{"formula": "AuLa5Ru2", "sg": "I4/mcm", "xc": "DFT-r2SCAN", "reflectivity for light of wavelength 450 nm [%]": 56, "reflectivity for light of wavelength 550 nm [%]": 59, "reflectivity for light of wavelength 633 nm [%]": 63, "reflectivity for light of wavelength 650 nm [%]": 63}
{"formula": "AuMg2Zn6", "sg": "C2/m", "xc": "DFT-r2SCAN", "reflectivity for light of wavelength 450 nm [%]": 72, "reflectivity for light of wavelength 550 nm [%]": 68, "reflectivity for light of wavelength 633 nm [%]": 70, "reflectivity for light of wavelength 650 nm [%]": 70}
{"formula": "BaAg6Sb2", "sg": "P4/mmm", "xc": "DFT-r2SCAN", "reflectivity for light of wavelength 450 nm [%]": 49, "reflectivity for light of wavelength 550 nm [%]": 47, "reflectivity for light of wavelength 633 nm [%]": 43, "reflectivity for light of wavelength 650 nm [%]": 43}
{"formula": "Lu3Ni7B2", "sg": "P63/mmc", "xc": "DFT-r2SCAN", "reflectivity for light of wavelength 450 nm [%]": 52, "reflectivity for light of wavelength 550 nm [%]": 57, "reflectivity for light of wavelength 633 nm [%]": 60, "reflectivity for light of wavelength 650 nm [%]": 60}
{"formula": "Ir2Mg8Zn", "sg": "C2/m", "xc": "DFT-r2SCAN", "reflectivity for light of wavelength 450 nm [%]": 63, "reflectivity for light of wavelength 550 nm [%]": 66, "reflectivity for light of wavelength 633 nm [%]": 64, "reflectivity for light of wavelength 650 nm [%]": 64}
{"formula": "Au3Si2Y2", "sg": "C2/m", "xc": "DFT-r2SCAN", "reflectivity for light of wavelength 450 nm [%]": 52, "reflectivity for light of wavelength 550 nm [%]": 52, "reflectivity for light of wavelength 633 nm [%]": 54, "reflectivity for light of wavelength 650 nm [%]": 54}
{"formula": "AgPt4Si3Sr2", "sg": "P-4m2", "xc": "DFT-r2SCAN", "reflectivity for light of wavelength 450 nm [%]": 47, "reflectivity for light of wavelength 550 nm [%]": 52, "reflectivity for light of wavelength 633 nm [%]": 59, "reflectivity for light of wavelength 650 nm [%]": 60}
{"formula": "Cu5Zn3", "sg": "Cmmm", "xc": "DFT-r2SCAN", "reflectivity for light of wavelength 450 nm [%]": 46, "reflectivity for light of wavelength 550 nm [%]": 75, "reflectivity for light of wavelength 633 nm [%]": 93, "reflectivity for light of wavelength 650 nm [%]": 94}